DFT results

crystal  symmetry  functional  result
Sr2Cu2ZnO2S2  I4/mmm  an optimally tuned hybrid (PBE-based, with a spin-orbit correction)  excess of the minimum direct energy gap over E_g as predicted by the optimally tuned hybrid 0.11 eV
MgO  F-43m  an optimally tuned hybrid (PBE-based)  excess of the minimum direct energy gap over E_g as predicted by the optimally tuned hybrid 0.00 eV; tuned fraction of short-range exact exchange 34.7 %; Wannier spread Ω of the orbital used for tuning 0.91 Å²
monoclinic CaHfP2O8  C2/m  an optimally tuned hybrid (PBE-based, with a spin-orbit correction)  excess of the minimum direct energy gap over E_g as predicted by the optimally tuned hybrid 0.00 eV
tetragonal BeHg3S4  I-42m  an optimally tuned hybrid (PBE-based, with a spin-orbit correction)  excess of the minimum direct energy gap over E_g as predicted by the optimally tuned hybrid 0.00 eV
SrCuSeF  P4/nmm  an optimally tuned hybrid (PBE-based, with a spin-orbit correction)  excess of the minimum direct energy gap over E_g as predicted by the optimally tuned hybrid 0.00 eV
γ-Mg2GeO4  -  an optimally tuned hybrid (PBE-based, with a spin-orbit correction)  excess of the minimum direct energy gap over E_g as predicted by the optimally tuned hybrid 0.00 eV
orthorhombic UPbO4  Pbcm  an optimally tuned hybrid (PBE-based, with a spin-orbit correction)  excess of the minimum direct energy gap over E_g as predicted by the optimally tuned hybrid 0.05 eV
CuCd2AlSe4  I-4  an optimally tuned hybrid (PBE-based, with a spin-orbit correction)  excess of the minimum direct energy gap over E_g as predicted by the optimally tuned hybrid 0.00 eV
tetragonal Ag4SiO4  P42/n  an optimally tuned hybrid (PBE-based, with a spin-orbit correction)  excess of the minimum direct energy gap over E_g as predicted by the optimally tuned hybrid 0.30 eV
orthorhombic La2SiO4Se  Pbcm  an optimally tuned hybrid (PBE-based, with a spin-orbit correction)  excess of the minimum direct energy gap over E_g as predicted by the optimally tuned hybrid 0.09 eV
Ga3AlO6  P-1  an optimally tuned hybrid (PBE-based, with a spin-orbit correction)  excess of the minimum direct energy gap over E_g as predicted by the optimally tuned hybrid 0.02 eV
tetragonal AlGaCu2S4  I-4  an optimally tuned hybrid (PBE-based, with a spin-orbit correction)  excess of the minimum direct energy gap over E_g as predicted by the optimally tuned hybrid 0.00 eV
InAsS4  I-4  an optimally tuned hybrid (PBE-based, with a spin-orbit correction)  excess of the minimum direct energy gap over E_g as predicted by the optimally tuned hybrid 0.35 eV
orthorhombic Y3O4Cl  Cmcm  an optimally tuned hybrid (PBE-based, with a spin-orbit correction)  excess of the minimum direct energy gap over E_g as predicted by the optimally tuned hybrid 0.00 eV
tetragonal Ag2LiPS4  I-42m  an optimally tuned hybrid (PBE-based, with a spin-orbit correction)  excess of the minimum direct energy gap over E_g as predicted by the optimally tuned hybrid 0.16 eV
tetragonal Ag2KPS4  I-42m  an optimally tuned hybrid (PBE-based, with a spin-orbit correction)  excess of the minimum direct energy gap over E_g as predicted by the optimally tuned hybrid 0.53 eV
monoclinic Y2O3  C2/m  an optimally tuned hybrid (PBE-based, with a spin-orbit correction)  excess of the minimum direct energy gap over E_g as predicted by the optimally tuned hybrid 0.22 eV
YVO4  Cmcm  an optimally tuned hybrid (PBE-based, with a spin-orbit correction)  excess of the minimum direct energy gap over E_g as predicted by the optimally tuned hybrid 0.01 eV
tetragonal Li7O2Cl3  I4/mmm  an optimally tuned hybrid (PBE-based)  excess of the minimum direct energy gap over E_g as predicted by the optimally tuned hybrid 0.29 eV; tuned fraction of short-range exact exchange 33.8 %; Wannier spread Ω of the orbital used for tuning 2.58 Å²
tetragonal Li7O2BrCl2  I4/mmm  an optimally tuned hybrid (PBE-based, with a spin-orbit correction)  excess of the minimum direct energy gap over E_g as predicted by the optimally tuned hybrid 0.26 eV
rhombohedral Cd2HgO3  R-3m  an optimally tuned hybrid (PBE-based, with a spin-orbit correction)  excess of the minimum direct energy gap over E_g as predicted by the optimally tuned hybrid 0.17 eV
β-V2Zn2O7  C2/m  an optimally tuned hybrid (PBE-based, with a spin-orbit correction)  excess of the minimum direct energy gap over E_g as predicted by the optimally tuned hybrid 0.23 eV
3C-SiC  -  an optimally tuned hybrid (PBE-based)  excess of the minimum direct energy gap over E_g as predicted by the optimally tuned hybrid 3.47 eV; tuned fraction of short-range exact exchange 24.2 %; Wannier spread Ω of the orbital used for tuning 2.15 Å²
tetragonal GaCd2CuTe4  I-42m  an optimally tuned hybrid (PBE-based, with a spin-orbit correction)  excess of the minimum direct energy gap over E_g as predicted by the optimally tuned hybrid 0.00 eV
β-Ti4Bi2O11  -  an optimally tuned hybrid (PBE-based, with a spin-orbit correction)  excess of the minimum direct energy gap over E_g as predicted by the optimally tuned hybrid 0.55 eV
post-perovskite MgGeO3  Cmcm  an optimally tuned hybrid (PBE-based, with a spin-orbit correction)  excess of the minimum direct energy gap over E_g as predicted by the optimally tuned hybrid 0.02 eV
monoclinic GaCdCuS3  Cm  an optimally tuned hybrid (PBE-based, with a spin-orbit correction)  excess of the minimum direct energy gap over E_g as predicted by the optimally tuned hybrid 0.00 eV
BaMgO2  P3121  an optimally tuned hybrid (PBE-based, with a spin-orbit correction)  excess of the minimum direct energy gap over E_g as predicted by the optimally tuned hybrid 0.11 eV
monoclinic HfS3  P21/m  an optimally tuned hybrid (PBE-based, with a spin-orbit correction)  excess of the minimum direct energy gap over E_g as predicted by the optimally tuned hybrid 0.04 eV
orthorhombic NbAgCs2S4  Fddd  an optimally tuned hybrid (PBE-based, with a spin-orbit correction)  excess of the minimum direct energy gap over E_g as predicted by the optimally tuned hybrid 0.09 eV
hexagonal GaInTeSe  P-6m2  an optimally tuned hybrid (PBE-based, with a spin-orbit correction)  excess of the minimum direct energy gap over E_g as predicted by the optimally tuned hybrid 0.00 eV
monoclinic InAg3F6  P21/c  an optimally tuned hybrid (PBE-based, with a spin-orbit correction)  excess of the minimum direct energy gap over E_g as predicted by the optimally tuned hybrid 0.00 eV